Simulation summary

PET-OMat-S (machine-learned potential) predicts that Co2BrCl5 in Amm2 (remark: doubtful: it includes the strain energy of another functional's geometry) has a ΔEf of -0.7 eV per atom. r²SCAN predicts that SrMgAlTaO6 in F-43m, no. 216 (remark: doubtful: it includes the strain energy of another functional's geometry) has a formation energy referenced to the Fm-3m phases of Sr2AlTaO6 and Mg2AlTaO6 of 10.41 meV per atom. PET-MAD-S 1.6 (machine-learned potential) predicts that Ag substituting for Au (5-fold site) in ThAu2Al2 in Cmme (1 in 12) has an energy of substitution of 1.2 eV. GGA-PBE predicts that ordered Ge0.5Sn1.5SiN4 in Pm, no. 6 has a ΔEf of -0.1 eV per atom. r²SCAN+rVV10 predicts that the GeSc2SeTe3 (010) surface in Imm2, no. 44 (14.5 Å film) has a surface energy per unit area of 0.5 J/m². GGA-PBEsol gives the ordered Hf0.5Ti1.5N (010) surface in Amm2, no. 38 (3.5 Å film) a mean NN distance of 2.038 Å, a height difference between the highest and lowest nuclei in the film of 2.562 Å and a minimum distance between any two atoms of 1.997 Å. GGA-PBEsol gives the ferroelectric LiNbO3 (11-20) surface in R3c, no. 161 (5.1 Å film) a conduction band minimum below the vacuum level of 2.8 eV. Experimentally, LiNbO3 (R3c) has an electron affinity of 1.5 eV. GGA-PBEsol predicts that RbKSe3 in Cm has a mean bond length at the Rb site for 7-fold coordination of 3.426 Å.